Formula	Symmetry	System	Functional	Remark	Result
C	Fd-3m	vanadium (V, which isn't a vacancy) on C's site, in its lowest form at each charge	DD-r2SCAN	-	P$_{min}$ (q = 0), lowest principal value of the elastic dipole tensor P$_{ij}$ (P > 0 for expansion) 29.6 eV; intermediate eigenvalue of the elastic dipole tensor in charge state 0 (positive for lattice expansion) 29.6 eV; elastic dipole tensor, max. principal value (q = 0, > 0 for expansion) 36.6 eV
Si2N2O	Cmc21	P on Si's site, in its lowest form at each charge	DFT-HSE06	not checked against measurements	minimum principal component of the elastic dipole tensor, charge state +1, Fermi level at the valence band maximum (positive for expansion) -8.8 eV; intermediate principal value of the elastic dipole tensor (positive = expansive) for charge state +1, Fermi level at the VBM -7.5 eV; largest elastic dipole eigenvalue at charge +1, Fermi energy at the valence-band maximum (positive if the lattice expands) -5.4 eV
monoclinic ZrO2	P21/c	interstitial C, in the lowest form on its migration path	DFT-r2SCAN	not checked against measurements	minimum principal component of the elastic dipole tensor, charge state -2, Fermi level at the valence band maximum (positive for expansion) 7.3 eV; intermediate principal value of the elastic dipole tensor (positive = expansive) for charge state -2, Fermi level at the VBM 11.8 eV; largest elastic dipole eigenvalue at charge -2, Fermi energy at the valence-band maximum (positive if the lattice expands) 20.1 eV
monoclinic hafnium oxide	-	pair made of a copper interstitial defect and substitutional carbon on the oxygen site (Cu$_\text{i}$–C$_\text{O}$), global-minimum configuration found for each charge state	DD-r2SCAN	not checked against measurements	minimum principal component of the elastic dipole tensor, charge state -1, Fermi level at the valence band maximum (positive for expansion) 12.7 eV; intermediate principal value of the elastic dipole tensor (positive = expansive) for charge state -1, Fermi level at the VBM 14.4 eV; largest elastic dipole eigenvalue at charge -1, Fermi energy at the valence-band maximum (positive if the lattice expands) 23.4 eV
c-boron nitride	-	pair made of substitutional oxygen on the nitrogen site and substitutional carbon on the nitrogen site (O$_\text{N}$–C$_\text{N}$), global-minimum configuration found for each charge state	DFT-HSE06	not checked against measurements	P$_{min}$ (q = 0), lowest principal value of the elastic dipole tensor P$_{ij}$ (P > 0 for expansion) 4.9 eV; intermediate eigenvalue of the elastic dipole tensor in charge state 0 (positive for lattice expansion) 5.1 eV; elastic dipole tensor, max. principal value (q = 0, > 0 for expansion) 6.7 eV
α-quartz silica	P3$_2$21	substitutional cadmium on the silicon site (Cd$_\text{Si}$), global-minimum configuration found for each charge state	DD-r2SCAN	not checked against measurements	minimum principal component of the elastic dipole tensor, charge state -2, Fermi level at the valence band maximum (positive for expansion) 0.7 eV; intermediate principal value of the elastic dipole tensor (positive = expansive) for charge state -2, Fermi level at the VBM 2.8 eV; largest elastic dipole eigenvalue at charge -2, Fermi energy at the valence-band maximum (positive if the lattice expands) 11.7 eV
hexagonal gallium nitride	-	gold interstitial defect (Au$_\text{i}$), global-minimum configuration found for each charge state	DFT-r2SCAN	not checked against measurements	minimum principal component of the elastic dipole tensor, charge state +1, Fermi level at the valence band maximum (positive for expansion) 23.5 eV; intermediate principal value of the elastic dipole tensor (positive = expansive) for charge state +1, Fermi level at the VBM 26.9 eV; largest elastic dipole eigenvalue at charge +1, Fermi energy at the valence-band maximum (positive if the lattice expands) 36.7 eV
rutile GeO2	P42/mnm	interstitial B, in the lowest form on its migration path	DFT-HSE06	not checked against measurements	minimum principal component of the elastic dipole tensor, charge state +3, Fermi level at the valence band maximum (positive for expansion) 13.4 eV; intermediate principal value of the elastic dipole tensor (positive = expansive) for charge state +3, Fermi level at the VBM 13.4 eV; largest elastic dipole eigenvalue at charge +3, Fermi energy at the valence-band maximum (positive if the lattice expands) 15.4 eV
cubic Y2O3	Ia-3	Sn on Y's site, in its lowest form at each charge	DFT-r2SCAN	not checked against measurements	minimum principal component of the elastic dipole tensor, charge state -1, Fermi level at the valence band maximum (positive for expansion) 6.4 eV; intermediate principal value of the elastic dipole tensor (positive = expansive) for charge state -1, Fermi level at the VBM 6.4 eV; largest elastic dipole eigenvalue at charge -1, Fermi energy at the valence-band maximum (positive if the lattice expands) 7.3 eV
β-silicon carbide	-	pair made of a carbon vacancy defect and substitutional oxygen on the carbon site (v$_\text{C}$–O$_\text{C}$), global-minimum configuration found for each charge state	DFT-r2SCAN	not checked against measurements	minimum principal component of the elastic dipole tensor, charge state +1, Fermi level at the valence band maximum (positive for expansion) -25.6 eV; intermediate principal value of the elastic dipole tensor (positive = expansive) for charge state +1, Fermi level at the VBM -1.3 eV; largest elastic dipole eigenvalue at charge +1, Fermi energy at the valence-band maximum (positive if the lattice expands) 17.7 eV
beta-silicon nitride	-	silicon–nitrogen divacancy (v$_\text{Si}$–v$_\text{N}$), global-minimum configuration found for each charge state	DD-r2SCAN	not checked against measurements	minimum principal component of the elastic dipole tensor, charge state -1, Fermi level at the valence band maximum (positive for expansion) -24.9 eV; intermediate principal value of the elastic dipole tensor (positive = expansive) for charge state -1, Fermi level at the VBM -7.8 eV; largest elastic dipole eigenvalue at charge -1, Fermi energy at the valence-band maximum (positive if the lattice expands) -4.7 eV
monoclinic InGaZnO$_4$ (IGZO)	P2/m	lithium interstitial defect (Li$_\text{i}$), no cation disorder, lowest-energy geometry found on the diffusion pathway	DFT-PBEsol	a rival form or path lies close; not checked against measurements	minimum principal component of the elastic dipole tensor, charge state +1, Fermi level at the valence band maximum (positive for expansion) 2.9 eV; intermediate principal value of the elastic dipole tensor (positive = expansive) for charge state +1, Fermi level at the VBM 4.7 eV; largest elastic dipole eigenvalue at charge +1, Fermi energy at the valence-band maximum (positive if the lattice expands) 9.7 eV
zinc-blende indium phosphide	-	antisite phosphorus on the indium sublattice (P$_\text{In}$), global-minimum configuration found for each charge state	DFT-r2SCAN	-	P$_{min}$ (q = 0), lowest principal value of the elastic dipole tensor P$_{ij}$ (P > 0 for expansion) -8.0 eV; intermediate eigenvalue of the elastic dipole tensor in charge state 0 (positive for lattice expansion) -8.0 eV; elastic dipole tensor, max. principal value (q = 0, > 0 for expansion) 1.3 eV
anatase TiO2	I41/amd	F on O's site, in its lowest form at each charge	DFT-HSE06	not checked against measurements	minimum principal component of the elastic dipole tensor, charge state +1, Fermi level at the valence band maximum (positive for expansion) 2.3 eV; intermediate principal value of the elastic dipole tensor (positive = expansive) for charge state +1, Fermi level at the VBM 2.8 eV; largest elastic dipole eigenvalue at charge +1, Fermi energy at the valence-band maximum (positive if the lattice expands) 3.0 eV
diamond cubic Si	Fd-3m	interstitial C next to interstitial H, in its lowest form at each charge	DFT-r2SCAN	-	minimum principal component of the elastic dipole tensor, charge state +1, Fermi level at the valence band maximum (positive for expansion) -2.3 eV; intermediate principal value of the elastic dipole tensor (positive = expansive) for charge state +1, Fermi level at the VBM 7.0 eV; largest elastic dipole eigenvalue at charge +1, Fermi energy at the valence-band maximum (positive if the lattice expands) 15.7 eV
hexagonal lanthanum oxide	-	pair made of a hydrogen interstitial defect and substitutional silicon on the lanthanum site (H$_\text{i}$–Si$_\text{La}$), global-minimum configuration found for each charge state	DFT-HSE06	not checked against measurements	minimum principal component of the elastic dipole tensor, charge state +2, Fermi level at the valence band maximum (positive for expansion) -8.9 eV; intermediate principal value of the elastic dipole tensor (positive = expansive) for charge state +2, Fermi level at the VBM -5.7 eV; largest elastic dipole eigenvalue at charge +2, Fermi energy at the valence-band maximum (positive if the lattice expands) 7.7 eV
zinc-blende GeSi	-	pair made of a silicon vacancy defect and substitutional boron on the germanium site (v$_\text{Si}$–B$_\text{Ge}$), atomically ordered alloy, global-minimum geometry for each charge state q	DFT-r2SCAN	the spin is unsure; not checked against measurements	minimum principal component of the elastic dipole tensor, charge state -1, Fermi level at the valence band maximum (positive for expansion) -14.5 eV; intermediate principal value of the elastic dipole tensor (positive = expansive) for charge state -1, Fermi level at the VBM -14.5 eV; largest elastic dipole eigenvalue at charge -1, Fermi energy at the valence-band maximum (positive if the lattice expands) -7.6 eV
tetragonal HfSiO$_4$ (hafnium silicate)	I4$_1$/amd	pair made of an oxygen vacancy defect and substitutional boron on the silicon site (v$_\text{O}$–B$_\text{Si}$), global-minimum configuration found for each charge state	HSEsol	the supercell may bias an open shell's anisotropy; not checked against measurements	minimum principal component of the elastic dipole tensor, charge state +2, Fermi level at the valence band maximum (positive for expansion) -8.6 eV; intermediate principal value of the elastic dipole tensor (positive = expansive) for charge state +2, Fermi level at the VBM -4.4 eV; largest elastic dipole eigenvalue at charge +2, Fermi energy at the valence-band maximum (positive if the lattice expands) 4.5 eV
beta-gallium oxide	C2/m	lithium interstitial defect (Li$_\text{i}$), global-minimum configuration found for each charge state	DFT-r2SCAN	not checked against measurements	minimum principal component of the elastic dipole tensor, charge state +1, Fermi level at the valence band maximum (positive for expansion) 1.3 eV; intermediate principal value of the elastic dipole tensor (positive = expansive) for charge state +1, Fermi level at the VBM 5.0 eV; largest elastic dipole eigenvalue at charge +1, Fermi energy at the valence-band maximum (positive if the lattice expands) 11.0 eV
rhombohedral lanthanum aluminate	-	oxygen–lanthanum divacancy (v$_\text{O}$–v$_\text{La}$), global-minimum configuration found for each charge state	DFT-r2SCAN	rough, as the host's stress is far from linear; not checked against measurements	minimum principal component of the elastic dipole tensor, charge state -1, Fermi level at the valence band maximum (positive for expansion) -7.1 eV; intermediate principal value of the elastic dipole tensor (positive = expansive) for charge state -1, Fermi level at the VBM -0.3 eV; largest elastic dipole eigenvalue at charge -1, Fermi energy at the valence-band maximum (positive if the lattice expands) 2.9 eV
wurtzite zinc oxide	P6$_3$mc	pair made of a hydrogen interstitial defect and substitutional lithium on the zinc site (H$_\text{i}$–Li$_\text{Zn}$), global-minimum configuration found for each charge state	DFT-HSE06	not checked against measurements	P$_{min}$ (q = 0), lowest principal value of the elastic dipole tensor P$_{ij}$ (P > 0 for expansion) 1.6 eV; intermediate eigenvalue of the elastic dipole tensor in charge state 0 (positive for lattice expansion) 1.6 eV; elastic dipole tensor, max. principal value (q = 0, > 0 for expansion) 2.6 eV
bixbyite indium oxide	-	substitutional silicon on the indium site (Si$_\text{In}$), global-minimum configuration found for each charge state	DD-r2SCAN	not checked against measurements	minimum principal component of the elastic dipole tensor, charge state +1, Fermi level at the valence band maximum (positive for expansion) -19.6 eV; intermediate principal value of the elastic dipole tensor (positive = expansive) for charge state +1, Fermi level at the VBM -19.6 eV; largest elastic dipole eigenvalue at charge +1, Fermi energy at the valence-band maximum (positive if the lattice expands) -14.8 eV
C11b molybdenum disilicide	-	substitutional cadmium on the molybdenum site (Cd$_\text{Mo}$)	RPBE	not checked against measurements	minimum principal component of the elastic dipole tensor (positive = expansive) 8.7 eV; second-largest principal component of the elastic dipole tensor (positive if the defect expands the lattice) 14.4 eV; highest principal component of the elastic dipole tensor, P$_{max}$ (positive for expansion of the host) 14.4 eV
cubic W (tungsten)	Im$\bar{3}$m	germanium–vacancy pair (v$_\text{W}$–Ge$_\text{W}$), in the lowest-energy configuration along its migration path	DFT-r2SCAN	the same calculation in PBEsol missed its lab check	minimum principal component of the elastic dipole tensor (positive = expansive) -16.0 eV; second-largest principal component of the elastic dipole tensor (positive if the defect expands the lattice) -12.4 eV; highest principal component of the elastic dipole tensor, P$_{max}$ (positive for expansion of the host) -12.4 eV
zinc-blende AlAs	F-43m	interstitial F, in the lowest form on its migration path	DFT-PBEsol	not checked against measurements	minimum principal component of the elastic dipole tensor, charge state -1, Fermi level at the valence band maximum (positive for expansion) 0.1 eV; intermediate principal value of the elastic dipole tensor (positive = expansive) for charge state -1, Fermi level at the VBM 2.0 eV; largest elastic dipole eigenvalue at charge -1, Fermi energy at the valence-band maximum (positive if the lattice expands) 2.9 eV
L12 scandium trialuminide	-	substitutional molybdenum on the aluminum site (Mo$_\text{Al}$)	RPBE	not checked against measurements	minimum principal component of the elastic dipole tensor (positive = expansive) -0.1 eV; second-largest principal component of the elastic dipole tensor (positive if the defect expands the lattice) -0.1 eV; highest principal component of the elastic dipole tensor, P$_{max}$ (positive for expansion of the host) 3.9 eV
corundum (alumina)	-	pair made of substitutional fluorine on the oxygen site and substitutional fluorine on the oxygen site (F$_\text{O}$–F$_\text{O}$), global-minimum configuration found for each charge state	DD-r2SCAN	the pair may not be bound; not checked against measurements	minimum principal component of the elastic dipole tensor, charge state +2, Fermi level at the valence band maximum (positive for expansion) -1.2 eV; intermediate principal value of the elastic dipole tensor (positive = expansive) for charge state +2, Fermi level at the VBM 1.9 eV; largest elastic dipole eigenvalue at charge +2, Fermi energy at the valence-band maximum (positive if the lattice expands) 17.8 eV
Mo	Im-3m	Zn on Mo's site next to a vacancy of Mo, in the lowest form on its migration path	RPBE	the same calculation in PBEsol missed its lab check	minimum principal component of the elastic dipole tensor (positive = expansive) -11.9 eV; second-largest principal component of the elastic dipole tensor (positive if the defect expands the lattice) -9.8 eV; highest principal component of the elastic dipole tensor, P$_{max}$ (positive for expansion of the host) -9.8 eV
fcc copper	-	niobium–vacancy pair (v$_\text{Cu}$–Nb$_\text{Cu}$), in the lowest-energy configuration along its migration path	DFT-PBEsol	a rival form or path lies close; this method missed its lab check	minimum principal component of the elastic dipole tensor (positive = expansive) -0.2 eV; second-largest principal component of the elastic dipole tensor (positive if the defect expands the lattice) 3.4 eV; highest principal component of the elastic dipole tensor, P$_{max}$ (positive for expansion of the host) 4.7 eV
wurtzite aluminum nitride	P6$_3$mc	pair made of a nitrogen vacancy defect and substitutional germanium on the aluminum site (v$_\text{N}$–Ge$_\text{Al}$), global-minimum configuration found for each charge state	DFT-HSE06	not checked against measurements	minimum principal component of the elastic dipole tensor, charge state +1, Fermi level at the valence band maximum (positive for expansion) -5.1 eV; intermediate principal value of the elastic dipole tensor (positive = expansive) for charge state +1, Fermi level at the VBM 0.4 eV; largest elastic dipole eigenvalue at charge +1, Fermi energy at the valence-band maximum (positive if the lattice expands) 7.4 eV
diamond-cubic Ge	Fd-3m	interstitial In, in the lowest form on its migration path	DFT-PBEsol	a rival form or path lies close; the same calculation in r2SCAN missed its lab check	minimum principal component of the elastic dipole tensor, charge state +1, Fermi level at the valence band maximum (positive for expansion) 10.8 eV; intermediate principal value of the elastic dipole tensor (positive = expansive) for charge state +1, Fermi level at the VBM 10.8 eV; largest elastic dipole eigenvalue at charge +1, Fermi energy at the valence-band maximum (positive if the lattice expands) 15.9 eV